Calculated properties

| formula | space group | case | functional | remark | result |
|---|---|---|---|---|---|
| monoclinic gallium sesquioxide | - | sulfur-sulfur pair (S_O–S_O), charge +1, spin 1/2, on the O site with 3 Ga at a mean 1.91 Å and the O site with 3 Ga at a mean 1.91 Å, about Ci symmetry, nucleus: Ga with 5 O at 1.91 to 2.12 Å and 1 S at 2.31 Å, 2.31 Å from the atom with the most spin, mean of 2 alike | DD-PBE0 on HSE06 geometries | this charge is never the stable one | ⁶⁹Ga quadrupole coupling constant -12.7 MHz; ∫(ρ↑ − ρ↓) dV over the atom's Voronoi cell -0.002 electrons |
| gallium mononitride (GaN) | - | sulfur-vacancy pair (S_N–V_Ga), charge +1, spin 3/2, about C3v symmetry, nucleus: Ga with 4 N at 1.94 to 1.95 Å, 3.49 Å from the atom with the most spin, mean of 3 alike | HSE06 | the ground state is unsure | ⁶⁹Ga quadrupole coupling constant 2.29 MHz; quadrupole asymmetry parameter 0.10; ∫(ρ↑ − ρ↓) dV over the atom's Voronoi cell -0.001 electrons; p contribution to the site's PAW-sphere spin magnetisation -0.001 electrons |
| indium gallium zinc oxide (InGaZnO₄) | P2/m, No. 10 | vanadium substituting for gallium, Ga and Zn ordered in rows, charge 0, spin 1, about Cs symmetry, nucleus: Ga with 5 O at 1.87 to 2.17 Å, 3.32 Å from the atom with the most spin, mean of 2 alike | DD-PBE0 on HSE06 geometries | - | ⁶⁹Ga quadrupole coupling constant 10.3 MHz; ∫(ρ↑ − ρ↓) dV over the atom's Voronoi cell 0.001 electrons |
| aluminium nitride (AlN) | - | gallium-lithium pair (Ga_Al–Li_Al), charge +1, spin 3/2, about Cs symmetry, nucleus: Ga with 4 N at 1.92 to 1.96 Å, part of the defect, 3.8 Å from the atom with the most spin | r2SCAN on HSE06 geometries | - | ⁶⁹Ga quadrupole coupling constant 17.3 MHz; ∫(ρ↑ − ρ↓) dV over the atom's Voronoi cell -0.001 electrons |